a-InGaZnO4 (low density, 4.75 g/cc), O atom (bonded to 1 In, 1 Ga and 1 Zn; 3.48 Å from the defect) at an O vacancy (charge 0; the missing O was bonded to 1 Ga and 2 Zn; nearest metals Ga at 1.5 Å, Zn at 1.7 Å, Zn at 2.8 Å, In at 3.1 Å and Ga at 3.6 Å) by HSE06 on r2SCAN geometries (remark: such values missed their lab check; a learned potential made the glass) -> quadrupole coupling C_Q of ¹⁷O 4.76 MHz